{"compound": "amorphous InGaZnO4 (cooled at 3 K/ps)", "system": "O atom (bonded to 2 In and 1 Ga at 1.82 to 2.18 Å), defect-free, quenched sample 7", "method": "r2SCAN", "remark": "such values missed their lab check; a learned potential made the glass", "¹⁷O quadrupolar coupling constant C_Q [MHz]": 4.34, "asymmetry parameter η of the electric field gradient tensor": 0.68}